Computed values

With HSE06 ΔSCF on r2SCAN+rVV10 geometries, we obtain for a Hf atom (in C6H17HfN2O; bonded to O and 2 N, and to 3 O of the surface) of the adsorbed product of the step O-Hf(NEtMe)3* + H2O → O-Hf(NEtMe)2(OH)* + HNEtMe (earlier: Hf(NEtMe)4 binds at O-H and loses NEtMe as HNEtMe) on non-crystalline HfO₂ carrying 6.7 OH per nm² of surface (adsorbate coverage of 0.84 per nm²) (remark: not checked against measurements; one small patch, and a learned potential made the glass; the product may have lower forms; less sure for a transition metal in a compound) a core-level Hf 4f7/2 binding-energy shift (relative to Hf bonded to 4 N in gaseous Hf(NEtMe)4) of -0.22 eV.